the reaction cyclo[CCH(O)CHCHCH]* → cyclo[CCCH(O)CHCH]* + H* on Ru(10-15) by rev-vdW-DF2 (remark: not checked against measurements) => reaction energy (each species adsorbed separately) -0.15 eV